First-principles data

(001)-oriented Ni6IrZn3Ga2 surface (space group P1) / r2SCAN (remark: on the NiIrZnGa side of (001), next to Ir) / ΔE‡_diss from CH4(g) (r²SCAN) 0.55 eV / r²SCAN transition state energy for dissociative chemisorption of CH4 0.55 eV
(112)-oriented Zr2Ir2SnTe surface (space group P-4m2) / r2SCAN (remark: on (112), C next to Zr, H to Ir and Zr) / ΔE‡_diss from CH4(g) (r²SCAN) 0.30 eV / CH4 dissociation barrier relative to the adsorbed molecule at the r2SCAN level 0.62 eV / r²SCAN transition state energy for dissociative chemisorption of CH4 0.30 eV
(100)-oriented FeSi-type osmium monosilicide surface (space group P213) / r2SCAN (remark: on (100), next to Os) / ΔE‡_diss from CH4(g) (r²SCAN) 0.06 eV / CH4 dissociation barrier relative to the adsorbed molecule at the r2SCAN level 0.35 eV / r²SCAN transition state energy for dissociative chemisorption of CH4 0.06 eV / final-state energy for CH4 dissociation onto adjacent sites (r2SCAN) -0.24 eV
(001)-oriented AcNiIrInGa surface (space group P4/nmm) / r2SCAN (remark: on the second side of (001), next to Ni) / ΔE‡_diss from CH4(g) (r²SCAN) 0.30 eV / CH4 dissociation barrier relative to the adsorbed molecule at the r2SCAN level 0.48 eV / r²SCAN transition state energy for dissociative chemisorption of CH4 0.30 eV
(110)-oriented ScIrTe surface (space group F-43m) / r2SCAN (remark: on (110), next to Ir) / ΔE‡_diss from CH4(g) (r²SCAN) 0.58 eV / CH4 dissociation barrier relative to the adsorbed molecule at the r2SCAN level 0.79 eV / r²SCAN transition state energy for dissociative chemisorption of CH4 0.58 eV
Ca5N3 (space group C2/m), (100) surface / r2SCAN (remark: on (100), C next to Ca, H to Ca and N) / ΔE‡_diss from CH4(g) (r²SCAN) 0.39 eV / CH4 dissociation barrier relative to the adsorbed molecule at the r2SCAN level 0.46 eV / r²SCAN transition state energy for dissociative chemisorption of CH4 0.39 eV
(100)-oriented Rh5Bi8 surface (space group P-1) / r2SCAN (remark: on (100), next to Rh) / ΔE‡_diss from CH4(g) (r²SCAN) 0.33 eV / CH4 dissociation barrier relative to the adsorbed molecule at the r2SCAN level 0.67 eV / r²SCAN transition state energy for dissociative chemisorption of CH4 0.33 eV / final-state energy for CH4 dissociation onto adjacent sites (r2SCAN) 0.15 eV
(001)-oriented InTh5Te4 surface (space group P2/m) / r2SCAN (remark: on the first side of (001), next to Th) / ΔE‡_diss from CH4(g) (r²SCAN) 0.51 eV / CH4 dissociation barrier relative to the adsorbed molecule at the r2SCAN level 0.72 eV / r²SCAN transition state energy for dissociative chemisorption of CH4 0.51 eV / final-state energy for CH4 dissociation onto adjacent sites (r2SCAN) -0.96 eV